{"formula": "hexagonal FeSe", "sg": "P6₃mc", "xc": "DFT-LDA", "total magnetic moment per atom [μ_B/atom]": 0.60}
{"formula": "Fe3NiN", "sg": "Pm-3m", "case": "at 1.5 GPa", "xc": "SCAN", "total magnetic moment per atom [μ_B/atom]": 1.72, "experiment": "Fe3NiN (Pm-3m) at ambient pressure: saturation moment per atom 1.44 μB"}
{"formula": "orthorhombic RbBiV₂O₇", "sg": "Pmc2₁", "xc": "PBE+U", "total magnetic moment per atom [μ_B/atom]": 0.00}
{"formula": "orthorhombic Ti₄CoAl₇", "sg": "Pmmm", "xc": "WC", "remark": "not the ground state", "total magnetic moment per atom [μ_B/atom]": 0.11}
{"formula": "cubic La₄Al₃FeO₁₂", "sg": "Im-3m", "case": "-1.2% isotropic strain within the (001) plane", "xc": "GGA-PBE", "total magnetic moment per atom [μ_B/atom]": 0.05}
{"formula": "NbMnB", "sg": "Fmmm", "xc": "GGA-PBEsol", "total magnetic moment per atom [μ_B/atom]": 0.28}
{"formula": "trigonal WVSe₂Te₂", "sg": "P3m1", "xc": "DFT-LDA", "total magnetic moment per atom [μ_B/atom]": 0.11}
{"formula": "trigonal La₂YTiO₆", "sg": "P3m1", "xc": "GGA-PBEsol", "total magnetic moment per atom [μ_B/atom]": 0.10}
{"formula": "tetragonal MnPd₄", "sg": "I4/mmm", "xc": "GGA-PBE", "total magnetic moment per atom [μ_B/atom]": 0.87}
{"formula": "tetragonal TaMnP", "sg": "P4/nmm", "case": "lattice parameters set to VMnP values", "xc": "GGA-PBE", "total magnetic moment per atom [μ_B/atom]": 0.30}
{"formula": "tetragonal Mn₂GaAlGe₂", "sg": "P4mm", "case": "-1.6% isotropic strain within the (110) plane", "xc": "GGA-PBE", "total magnetic moment per atom [μ_B/atom]": 0.57}
{"formula": "orthorhombic Y₆CoNi", "sg": "Pmc2₁", "xc": "GGA-PBE", "total magnetic moment per atom [μ_B/atom]": 0.00}
{"formula": "L12 Fe3Pd", "sg": "Pm-3m", "case": "at 3 GPa, started as Pm-3m", "xc": "RPBE", "total magnetic moment per atom [μ_B/atom]": 2.10}
{"formula": "orthorhombic FeRhNiAl", "sg": "Pmmm", "case": "lattice parameters set to FeRhPtAl values", "xc": "r2SCAN meta-GGA", "total magnetic moment per atom [μ_B/atom]": 1.03}
{"formula": "orthorhombic BaLu₂V₂O₇", "sg": "Imm2", "xc": "PBE+U", "total magnetic moment per atom [μ_B/atom]": 0.33}
{"formula": "orthorhombic NiTlFeO₄", "sg": "Pnma", "xc": "r2SCAN meta-GGA", "total magnetic moment per atom [μ_B/atom]": 0.00}